Computed values

- SnGe3 in R3m, V_{Ge}^{0} defect (next to 3 Ge and 1 Sn), 28-atom supercell: DFT-PBEsol average outward displacement of the defect's nearest neighbors -0.507 Å, maximum change in position of a host atom 2.085 Å
- LaScH4 in R-3m, neutral Sc vacancy, 24-atom cell: DFT-PBE average outward displacement of the defect's nearest neighbors 0.295 Å, maximum change in position of a host atom 0.339 Å